CaMg2Pd [Cmcm] by the RPA on formation and cohesion (on r2SCAN's orbitals) → cohesive energy in the random-phase approximation 2.43 eV per atom, random-phase-approximation (RPA) formation energy -0.46 eV per atom
AgVAs2S6 [P1] by HSE06 → calculated lowest direct bandgap 1.90 eV
ThTi2O6 [P-31m] by the RPA on the bulk modulus (on r2SCAN's orbitals) → RPA bulk modulus 186 GPa
CuVSb2S6 [P1] by r2SCAN+rVV10 → net magnetic moment μ 0.0 μB/atom
ScAsO3 [Pnma] by HSE06 → calculated bandgap energy 3.2 eV
wadeite-type potassium tetrasilicate by diffusion Monte Carlo on cohesion (with LDA's fixed nodes) → DMC cohesive energy 5.93 eV per atom
Sr2Sn [Pnma] by HSE06 → calculated bandgap energy 0.6 eV
TiO(SO4) (titanyl sulfate) [Pnma], (100) slab by r2SCAN → ionization energy 8.8 eV
bradleyite (Na3Mg(CO3)(PO4)) by r2SCAN+U → net magnetic moment μ 0.0 μB/atom
CsCl-type ZrZn, (100) slab by r2SCAN → γ_surf 2.0 J/m²
MnFe7 [I4/mmm], (314) slab by r2SCAN → work function φ 4.0 eV
tetragonal molybdenum disilicide by r2SCAN → net magnetic moment μ 0.0 μB/atom